r2SCAN + one-dimensional multiphonon theory with HSE06 coupling run on hafnium zirconate [#7], N_O, on the O site with 2 Hf + 2 Zr neighbours at a mean 2.19 Å, net spin 1 μB at charge +4 and 0 μB at charge +3 (remark: it has rearranged away from the named sites; one charge is never the lowest (negative U); the host also self-traps holes; the repulsion is overstated; such values missed their lab check badly, and real capture can be far faster) finished: hole trapping cross-section at 300 K, direct multiphonon mechanism, trap charge +3 before capture = 1.8e-21 cm²
DD-r2SCAN + one-dimensional multiphonon theory with HSE06 coupling run on β-gallium sesquioxide [#12], S_O–V_O pair, on the O site with 3 Ga neighbours at a mean 1.91 Å and the O site with 4 Ga neighbours at a mean 2.01 Å, net spin 0 μB at charge +2 and 1 μB at charge +1, in a metastable form at charge +1 (remark: one charge is never the lowest (negative U); from an extrapolated curve; near or past the s-wave limit, so it only shows fast capture; such values missed their lab check badly, and real capture can be far faster) finished: σ_n (direct multiphonon, 300 K, q = +2) = 1e-11 cm²
HSE06 + one-dimensional multiphonon theory run on 4H-carborundum, Al_Si–Si_C pair, on the quasi-cubic site of C and the quasi-cubic site of Si, net spin 1 μB at charge 0 and 0 μB at charge -1 (remark: the pair isn't bound at some charges; other routes probably dominate; such values missed their lab check badly, and real capture can be far faster) finished: σ_n (direct multiphonon, 300 K, q = 0) = 3.1e-22 cm², σ_n (direct multiphonon, 150 K, q = 0) = 1.5e-22 cm², σ_n (direct multiphonon, 450 K, q = 0) = 1e-21 cm², direct multiphonon electron capture coefficient at 300 K for the defect in charge state 0 = 6.1e-15 cm³/s, local Arrhenius activation energy of the electron-capture cross-section σ_n at about 300 K, trap charge 0 before capture = 0.06 eV, hole trapping cross-section at 300 K, direct multiphonon mechanism, trap charge -1 before capture = 1.7e-20 cm²
HISS + one-dimensional multiphonon theory with HSE06 coupling run on gallium mononitride, Al_Ga–V_Ga pair, net spin 3 μB at charge 0 and 2 μB at charge -1 (remark: the spin is unsure; from an extrapolated curve; other routes probably dominate; such values missed their lab check badly, and real capture can be far faster) finished: hole trapping cross-section at 300 K, direct multiphonon mechanism, trap charge -1 before capture = 1e-18 cm²
DD-r2SCAN + one-dimensional multiphonon theory with HSE06 coupling run on alpha-quartz silicon(IV) oxide [#154], Al_Si–V_O pair, net spin 0 μB at charge +1 and 1 μB at charge 0, in a metastable form at charge +1 (remark: it has rearranged away from the named sites; one charge is never the lowest (negative U); the carrier changes its orbital on the way; one vibration describes it poorly; depends on where the coupling is taken; such values missed their lab check badly, and real capture can be far faster) finished: hole trapping cross-section at 300 K, direct multiphonon mechanism, trap charge 0 before capture = 2.9e-22 cm²
HISS + one-dimensional multiphonon theory with HSE06 coupling run on elemental silicon, Pt_Si–Se_Si pair, net spin 0 μB at charge +2 and 1 μB at charge +1 (remark: such values missed their lab check badly, and real capture can be far faster) finished: hole trapping cross-section at 300 K, direct multiphonon mechanism, trap charge +1 before capture = 3.1e-17 cm²
HSE06 + one-dimensional multiphonon theory run on monoclinic zirconium(IV) oxide, Cl_O, on the O site with 3 Zr neighbours at a mean 2.09 Å, net spin 1 μB at charge 0 and 0 μB at charge -1 (remark: near or past the s-wave limit, so it only shows fast capture; such values missed their lab check badly, and real capture can be far faster) finished: σ_n (direct multiphonon, 300 K, q = 0) = 1.3e-14 cm², σ_n (direct multiphonon, 150 K, q = 0) = 1.5e-14 cm², σ_n (direct multiphonon, 450 K, q = 0) = 1.3e-14 cm², direct multiphonon electron capture coefficient at 300 K for the defect in charge state 0 = 8.5e-08 cm³/s, local Arrhenius activation energy of the electron-capture cross-section σ_n at about 300 K, trap charge 0 before capture = 0.00 eV
r2SCAN + one-dimensional multiphonon theory with HSE06 coupling run on monoclinic hafnium(IV) oxide, Si_Hf–W_Hf pair, net spin 2 μB at charge -2 and 1 μB at charge -3, in a metastable form at charge -2 (remark: the pair isn't bound at some charges; one charge would lose its carrier to a band; such values missed their lab check badly, and real capture can be far faster) finished: σ_n (direct multiphonon, 300 K, q = -2) = 8.2e-21 cm²